| compound | space group | system | theory | remark | vacuum work function [eV] |
|---|---|---|---|---|---|
| orthorhombic BaPtPdAl₂ | Cmme, no. 67 | (110) face, 4.5 Å film | DFT-r2SCAN | - | 2.43 |
| tetragonal YTe₂ | P4/nmm, no. 129 | (100) face, 19.7 Å film | HSE12s | - | 5.53 |
| monoclinic Ru₅Rh | C2/m, no. 12 | (001) face, 8.5 Å film | r²SCAN+rVV10 | - | 5.13 |
| TaCoTe2 | P21/c | sheet, 2 layers | r²SCAN+D3(BJ) | - | 4.49 |
| tetragonal Ca₅RhPd₄ | P4/mmm, no. 123 | (110) face, 9.9 Å film | DFT-r2SCAN | - | 3.06 |
| IrNi₃Se₈ | - | neutral Ir-on-Ni antisite defect in a sheet, 36-atom cell | DFT-r2SCAN | - | 5.50 |
| tetragonal AuCu₃ | I4/mmm, no. 139 | (100) face, 5.6 Å film | DFT-r2SCAN | - | 4.72 |
| Hf₂CSe MAX phase | - | (112̄0) face, 8.5 Å film | DFT-PBEsol | - | 3.75 |
| MgIrZn | I4mm | (110) surface, 8.9 Å film | DFT-r2SCAN | - | 4.43 |
| In₂CoNiSb₂ | - | film with its surfaces parallel to the (112̄0) planes, about 9 Å thick ({110} on the underlying cubic axes), with Au for the outermost Co | HISS | doubtful | 4.41 |
| rhombohedral Li₄SrBi₂ | R3̄m, no. 166 | (101̄0) face, 6.9 Å film | DFT-HSE06 | - | 3.23 |
| hexagonal Ir₃Rh | P6₃/mmc, no. 194 | (0001) face, 4.4 Å film | DFT-HSE06 | - | 5.55 |
| tetragonal Rh₂Co₃ | I4/mmm, no. 139 | (101) face, 10.3 Å film | DFT-r2SCAN | doubtful | 4.57 |
| CuAl5 | Pmmm | (110) surface, 6.7 Å film | DFT-r2SCAN | - | 4.04 |
| monoclinic TaW₂ | C2/m, no. 12 | (001) face, 6.1 Å film | DFT-r2SCAN | - | 3.91 |
| orthorhombic SrCaInN | Cmcm, no. 63 | (001) face, 7.4 Å film | DFT-PBEsol | - | 3.09 |
| Ti₃Ru₄Al | - | film with its surfaces parallel to the (100) planes, about 9 Å thick ({110} on the underlying cubic axes), with Ag for the outermost Al | DFT-PBEsol | - | 4.67 |
| tetragonal V₃W₅ | P4/mmm, no. 123 | (110) face, 4.4 Å film | DFT-r2SCAN | - | 4.73 |
| Ta5Rh4Pd | P4/mmm | (101) surface, 8.4 Å film | vdW-DF-C09 | - | 3.98 |
| MoPd₅ | - | film with its surfaces parallel to the (101̄0) planes, about 8 Å thick ({11-20} on the underlying hexagonal axes), with Ag for the outermost Pd | DFT-r2SCAN | - | 4.44 |
| hexagonal Sc₂TiB₆ | P6/mmm, no. 191 | (101̄0) face, 13.9 Å film | DFT-HSE06 | - | 3.61 |
| LaY4 | R-3m | (0001) surface, 14.4 Å film | DFT-PBEsol | - | 3.28 |
| tetragonal PdNiP | P4/nmm, no. 129 | (100) face, 10.7 Å film | DFT-r2SCAN | - | 5.19 |
| monoclinic VSi₂O₆ | C2/c, no. 15 | (001) face, 7.5 Å film | DFT-PBEsol | - | 7.15 |
| La₅RuTe₄ | - | film with its surfaces parallel to the (001) planes, about 10 Å thick (on the ordered crystal's own axes), with Ti for the outermost Ru | DFT-r2SCAN | doubtful | 2.92 |
| hexagonal ScSe | P6̄m2, no. 187 | (112̄0) face, 9.0 Å film | r²SCAN+rVV10 | - | 3.32 |
| cubic PdAgZnIn | F4̄3m, no. 216 | (110) face, 9.0 Å film | DFT-r2SCAN | - | 4.52 |
| trigonal PdNiCuIn₂ | P3m1, no. 156 | (112̄0) face, 8.6 Å film | DFT-r2SCAN | - | 4.45 |
| MoSi2-type OsAl₂ | - | (100) face, 9.5 Å film | DFT-PBEsol | - | 4.45 |
| monoclinic Ba₃Au₄Cu₂ | C2/m, no. 12 | (010) face, 9.2 Å film | DFT-r2SCAN | - | 2.83 |
| hexagonal MgV₄AlC₂ | P6̄m2, no. 187 | (112̄0) face, 7.3 Å film | DFT-HSE06 | - | 3.54 |
| CrWN2 | R3m | (11-20) surface, 7.1 Å film | DFT-HSE06 | not the ground state | 4.32 |